We ran PBEsol on Na2PbCl4 in Cmmm and found that its theoretical band gap is 3.54 eV.

When ordered Hg0.25Mg0.75Te in Amm2 (-2% uniaxial strain parallel to [001]) is calculated with HSE06, the theoretical band gap is 1.72 eV.

When HfZr3Hg2 in P4mm is calculated with PBEsol, the theoretical band gap is 0.00 eV.

We ran M06-HF on LaYMo2N6 in Pm and found that its theoretical band gap is 7.88 eV.

When AcZn2VN4 in I-42m (+2% uniaxial strain parallel to [001]) is calculated with HSE06, the theoretical band gap is 2.35 eV.

When ZnMoN2 in P63/mmc (-0.5% (0001) biaxial strain) is calculated with LDA, the theoretical band gap is 0.22 eV.

We ran GW (G₀W₀@HSE06) on BaAu2SiTe3Se in P1 (-1.6% uniaxial strain parallel to [100]) and found that its theoretical band gap is 1.57 eV.

When Zn2GaAl2 in P2/m is calculated with PBEsol (remark: doubtful: it relaxed to a cell whose proportions differ from the given one's by over 8%), the theoretical band gap is 0.00 eV.

We ran PBEsol on AlGa3NAs3 in Pm and found that its theoretical band gap is 0.00 eV.

We ran r2SCAN50 on MgZn2S3 in R3m (on the lattice of CdZn2S3) and found that its theoretical band gap is 6.22 eV.

When Zr2Zn2GaSn in P-6m2 (on the lattice of Zr2Zn2GaAl) is calculated with HSE06, the theoretical band gap is 0.00 eV.

When AlBN2 in Pc is calculated with GW (G₀W₀@HSE06), the theoretical band gap is 4.41 eV.

We ran HSE06+D3(BJ) on Ga4Te5Se in Cm and found that its theoretical band gap is 0.84 eV.

When ordered Ge0.25Si0.75 in P-4m2 (+0.75% (001) biaxial strain) is calculated with sX-LDA, the theoretical band gap is 0.65 eV.

When cubic BaNbO3 is calculated with HSE03+SOC, the theoretical band gap is 0.00 eV.

When WPd2 in Immm is calculated with r2SCAN-L, the theoretical band gap is 0.00 eV.

When MgYCu2 in P4/mmm (in the MgScCu2 lattice) is calculated with HSE06, the theoretical band gap is 0.00 eV.

We ran HISS on Ge3Ga3Sb3SeS2 in P31m (+2% uniaxial strain parallel to [11-20]) and found that its theoretical band gap is 1.02 eV.

We ran LDA+SOC on PtCu5 in P-62m and found that its theoretical band gap is 0.00 eV.

When Ti3InB in Pm-3m is calculated with PBEsol+DMFT, the theoretical band gap is 0.00 eV.

We ran HISS on NiPtAu8 in P4/m and found that its theoretical band gap is 0.00 eV.

When FeB2 (iron diboride) in Pnma is calculated with HSE06, the theoretical band gap is 1.21 eV.

We ran r2SCAN+rVV10 on Ge3S3Se2Te in P3m1 (in the Hf3S3Se2Te lattice) and found that its theoretical band gap is 0.00 eV.

We ran HSE06 on AlB2N3 in I-4m2 (+0.75% (110) biaxial strain) and found that its theoretical band gap is 4.45 eV.

When Mg3Zn3S2Te4 in P1 is calculated with HISS, the theoretical band gap is 2.55 eV.

When chalcopyrite ZnGeAs2 in I-42d (-1% uniaxial strain along [100]) is calculated with GW (G₀W₀@HSE06), the theoretical band gap is 1.33 eV. As measured, unstrained ZnGeAs2 (I-42d) has a band gap of 1.15 eV.

When BaCaZnBi2 in Cmc21 (+1.5% biaxial strain in the (001) plane) is calculated with HSE06, the theoretical band gap is 0.39 eV.

We ran HSE06 on Sn2Cd4SeTe5 in P3m1 (in the Sn2Ge4SeTe5 lattice) and found that its theoretical band gap is 0.00 eV.

We ran r2SCAN+rVV10 on La2O3 in R-3c and found that its theoretical band gap is 4.14 eV. Measurements on La2O3 (P-3m1) find a band gap of 5.4 eV.

We ran HSE06 on L10 TaIr (+0.5% uniaxial strain parallel to [100]) and found that its theoretical band gap is 0.00 eV.

We ran HSE06 on NiCo5 in P2/m (in the NiCu5 lattice) and found that its theoretical band gap is 0.00 eV.

When YLaRu2Sn2 in P4mm is calculated with r²SCAN, the theoretical band gap is 0.00 eV.